DFT results

With LAK on r2SCAN geometries, we obtain for a Zn atom (bonded to 5 O; 3.47 Å from the defect) at an O vacancy (charge +2; the missing O was bonded to 2 In and 1 Ga; nearest metals Ga at 2.4 Å, In at 2.6 Å, Ga at 3.2 Å, In at 3.3 Å and Zn at 3.4 Å) in amorphous indium gallium zinc oxide with an atomic ratio of In:Ga:Zn = 3:1:2 (remark: such values missed their lab check; a learned potential made the glass; the sign means little, as η is near 1) a ⁶⁷Zn quadrupole coupling C_Q (eQV_zz/h) of 22.2 MHz.
With r2SCAN+rVV10, we obtain for single Cu adatom on a free-standing pristine 1T-PtS₂ monolayer (at the relaxed adatom position) a Cu Bader charge of 0.54 e and a minimum Cu–S distance of 2.27 angstrom.
With PBEsol on HSE06 geometries, we obtain for the germanium–zinc complex (GeSi–ZnSi) in Si (charge 0, spin 1, about Cs symmetry, nucleus: Si with 3 Si at 2.33 to 2.35 Å and 1 Zn at 2.44 Å, 3.92 Å from the atom with the most spin, mean of 2 alike) (remark: the ground state is unsure) a net unpaired spin inside the atomic Voronoi polyhedron of 0.157 electrons.
Calculations on the elementary step NH₂NH* + * → NH₂* + NH* on W(110) with rev-vdW-DF2 (remark: this method missed its lab check) yield an intrinsic activation energy of the surface step, from the adsorbed reactant of 0.39 eV.
Calculations on the reaction O-[C4H12NSi]* + Hf(MeCp)2Me2 → O-Hf(MeCp)2Me* + [C4H12NSi]Me (Hf(MeCp)2Me2 = dimethylbis(methylcyclopentadienyl)hafnium) at a full inhibitor layer of bis(dimethylamino)dimethylsilane (bound by SiMe2(NMe2)2 + H* → SiC4H12N* + C2H7N; 2.1 per nm²), less one molecule per cell, on amorphous SiO2 with 4.1 OH per nm² (1.45 nm² cell, gas at 10 Pa) with transition-state theory on HSE06-D3(BJ)//r2SCAN+rVV10 (remark: not checked against measurements; a higher saddle may lie on the way; from a constrained structure, not a true saddle; one patch of a glass that a learned potential made; the reference layer relaxed to a lower form; the slab has a lower form; the true top may be higher; with estimated vibrations) yield a log10 of the first-order rate constant for reaction of the adsorbed species, in s⁻¹, at 250 °C of -16.4.
With LC-ωPBE-D3(BJ)/SMD//B3LYP-D4, we obtain for Ge-Ge bond cleavage by F⁻ in the germanium cluster model Ge(GeH₃)₃-GeH₃ in water (3 more waters included explicitly, 1 mol dm⁻³ etchant, proceeds directly with no adduct) (remark: this method missed its lab check; in ωB97M-V/SMD it lies below a neighboring minimum, so is no barrier from that side) a Gibbs free energy of the first transition state (Ge-F bond formation and Ge-Ge bond cleavage) relative to the separated reactants at 25 °C of 168.8 kJ/mol.
With LAK on r2SCAN geometries, we obtain for an O atom (bonded to 3 In and 1 Zn; 2.73 Å from the defect) at an O vacancy holding two H (charge +2; as one H on metal and a hydroxyl; the missing O was bonded to 3 In and 1 Zn; nearest metals In at 2.1 Å, In at 2.1 Å, In at 2.6 Å, Zn at 2.7 Å and In at 3.6 Å) in amorphous indium gallium zinc oxide with an atomic ratio of In:Ga:Zn = 5:1:3 (remark: such values missed their lab check; a learned potential made the glass; includes a lasting rearrangement of the glass) a ¹⁷O quadrupole coupling C_Q (eQV_zz/h) of 3.36 MHz.
Calculations on the reaction O-H* + HfCp(NMe2)3 → O-Hf(C5H5)(NMe2)2* + HNMe2 (HfCp(NMe2)3 = (cyclopentadienyl)tris(dimethylamido)hafnium) at a full inhibitor layer of butanethiol (bound by BuSH + OH* → C4H9S* + H2O; 3.3 per nm²) on amorphous HfO₂ surface with an OH density of 6.7 nm⁻² (1.19 nm² surface unit cell) with ωB97M-V//r2SCAN+rVV10 (remark: not checked against measurements; one patch of a glass that a learned potential made) yield a TS energy relative to separated reactants of 0.71 eV, an activation energy from the adsorbed state of 1.72 eV, an ETS(inhibited) − ETS(uninhibited), each at its best site of 2.52 eV, a final-state energy with products adsorbed, relative to reactants at infinite separation of -0.31 eV and a reaction energy to the fully separated products, referenced to the separated reactants of -0.23 eV.
Calculations on the gas-phase reaction Ru(thd)2 → Ru(thd) + thd (thd: 2,2,6,6-tetramethyl-3,5-heptanedionato) with PBE0-D3(BJ) (remark: not checked against measurements; a ground state's spin is unsure) yield a bond dissociation enthalpy, ΔH_298 of 458.2 kJ/mol and a molar reaction entropy Δ_rS_m at 298 K and 1 bar of 237 J/(mol K).
Calculations on cleavage of the MoCl–Br bond in gas-phase MoClBr with PBE0-D3(BJ)//ωB97X-D3(BJ) (remark: not checked against measurements) yield a bond strength (BDE, 0 K) of 3.32 eV.
With RPBE//rev-vdW-DF2, we obtain for orthorhombic RuB₂ (remark: not checked against measurements; has imaginary modes) a ΔfH at T = 298 K within the harmonic approximation of -0.300 eV/atom.
With ωB97X-D3(BJ), we obtain for the transition state of the gas-phase ligand metathesis of BCl₃ with AlH₃ yielding BHCl₂ and AlH₂Cl (singlet pathway, elementary step 2 of 2) a B–Cl separation for the bond that undergoes scission in the reaction of 2.53 angstrom, a Mayer bond order of the B–Cl bond broken in the reaction of 0.27, an Al–H separation for the bond that undergoes scission in the reaction of 1.93 angstrom, a Mayer bond order of the Al–H bond broken in the reaction of 0.22, a B-H internuclear distance for the bond formed in going from reactants to products of 1.23 angstrom and a Mayer bond order of the B–H bond formed in the reaction of 0.74.
With ωB97M-V/SMD//B3LYP-D4, we obtain for F⁻-induced Y–O bond scission in the Y₂O₃ model cluster YCl₂(H₂O)-OY(OH)₂(H₂O) in water (pathway with the entering group first bound to the metal, at 1 M etchant with 3 more explicit waters) (remark: this method missed its lab check; the change with temperature is unreliable; the metal has fewer neighbors than in many solids, so may react far more easily than its film; the metal may hold too few waters; ωB97M-V's barriers on metals are below measured ones; forms with a further bridge, which can be much lower, were left out) a maximum Gibbs energy rise from the reactants or any minimum to a later transition state at 80 °C of 53.8 kJ/mol and a log10 of the reaction rate per bond in 1/s from the Eyring equation at 80 °C with 1 M etchant of 4.9.
Calculations on ZnEt2 adsorbed on bare β-Si3N4(0001) (not dissociated, surface concentration 0.67E14 cm-2) with r2SCAN+rVV10 (remark: not checked against measurements; the surface is metastable, as it has a lower form; at best metastable, as a reacted form is lower in r2SCAN+rVV10) yield an adsorption energy (negative if bound) of -0.71 eV.
With r2SCAN meta-GGA, we obtain for a zirconium vacancy (VZr) in ordered Hf₀.₅Zr₀.₅O₂ (space group Pc, no. 7) (N↑ − N↓ equivalent to 0 μB at q = -2 and 1 μB at q = -3, higher-lying local minimum at q = -3) (remark: one charge is never the lowest (negative U); one vibration describes it poorly; from an extrapolated curve; such barriers missed their lab check, and real ones can be far lower) a classical electron trapping barrier from configuration-coordinate potential energy curves, defect charge -2 before capture of 0.08 eV.
With B3LYP-D4/C-PCM with no outer waters, we obtain for [Ru(CH₅N)(H₂O)₅]³⁺(aq) (octahedral, doublet, ligand bound by 1 amine N; ligand, in any protonation state: methylamine) a harmonic wavenumber of the highest-frequency mode of 3786 cm⁻¹.
Calculations on the 8-formula-unit perovskite BaTiO₃ cell containing 2 Ga in place of Ti and 1 vacant O site (most stable of the configurations tested, unstressed P4mm structure) with r2SCAN+rVV10 (remark: not checked against measurements) yield an O character of the VBM of 0.99, a Ti-projected weight of the conduction band edge of 0.87 and an O-projected weight of the conduction band edge of 0.12.
With LAK + Boltzmann transport, we obtain for bcc Mo(110) surface with one S adatom per surface cell (in-plane cell area 112 Å²) (remark: the same calculation in r2SCAN missed its lab check) a non-specularity 1 − p of electron scattering (0 if specular) of 0.276, a surface-scattering contribution to the resistivity–thickness product per surface, thick-film limit, averaged over current directions of 3.01 μΩ cm nm, an excess resistivity × film thickness per surface, thick-film limit, for current flow along [001] of 3.65 μΩ cm nm, an excess resistivity × film thickness per surface, thick-film limit, for current flow along [11̄0] of 2.36 μΩ cm nm, a diffuse scattering cross section per defect of 20.5 Å² and a Δ(ρt)/nd with nd in nm⁻² (clean surface as reference) of 2.24 μΩ cm nm.
Calculations on O vacancy with added S near the amorphous HfO₂/amorphous InGaZn₄O₇ interface (z = 0.2 Å into amorphous HfO₂, with z = 0 at interface 1) with HSE06 hybrid DFT (remark: one site in one model; includes a wider rearrangement of the stack; this method missed its lab check) yield a trap energy ET − EV for the +4/0 transition, with respect to the a-InGaZn₄O₇ valence band of 2.35 eV.
Calculations on interstitial ruthenium diffusion in NbN (space group P6̄m2, no. 187) with optB86b-vdW on r2SCAN geometries (remark: not checked against measurements) yield a migration barrier within the (001) plane of 1.60 eV, an Em (3D) of 2.35 eV and a dissolution energy of Ru at the rate-limiting saddle point (reference: bulk ruthenium) of 11.93 eV.
Calculations on Al→Ru substitution (Al in place of Ru) at the Σ3 (112)[11̄0] symmetric tilt GB in CsCl-structure RuAl (one antisite atom per 0.87 nm²) with RPBE (remark: not checked against measurements) yield a Rice-Wang embrittlement energy per antisite atom, negative if embrittling, antisite atom at the most stable site of either fracture surface of -1.28 eV.
With HSE06 on r2SCAN+rVV10 geometries, we obtain for AbC AcB-stacked antiparallel bilayer HfS₂ (out-of-plane pressure of 2 GPa, stacking labeled bottom to top, anions in uppercase) (remark: not checked against measurements) a theoretical E_gap of 2.03 eV.
Calculations on pyridine adsorbed on fluorinated rutile TiO2(110), with 5.2 terminal F and 5.2 bridging F per nm² (not dissociated, surface concentration 0.87E14 cm-2) with RPBE-D3//r2SCAN+rVV10 (remark: not checked against measurements; depends on the slab's thickness; the surface is metastable, as it has a lower form) yield an adsorption energy (negative if bound) of -0.50 eV.
With r2SCAN meta-GGA, we obtain for polar orthorhombic (Pca21) Hf0.5Zr0.5O2 with Sr on 3.12% of the cation sites and compensating vacancies on 1.56% of the O sites ((111) film at +1% biaxial strain, one quasi-random Zr16Hf15SrO63 cell, single domain, axis 1 the long one and 3 along the polarization as counted from fluorite) (remark: not checked against measurements) an elastic constant C44 of 84 GPa, an elastic constant C55 of 72 GPa and an elastic constant C66 of 107 GPa.